DFT results

## [Hf(OH)6]²⁻ anion in water, singlet octahedral complex
ωB97M-V/SMD//B3LYP-D4 with no outer waters results
lowest Hf–OH WBI: 0.61
largest Hf–O(hydroxo) Wiberg bond index: 0.65

## [Hf(OH)4(H2O)2] (solvent: water), distorted octahedral, S = 0
ωB97M-V/SMD//B3LYP-D4 with no outer waters results
lowest Hf–OH WBI: 0.76
largest Hf–O(hydroxo) Wiberg bond index: 0.82
Hf–Ow Wiberg bond index (min): 0.28
maximum hafnium–water bond order (Wiberg): 0.29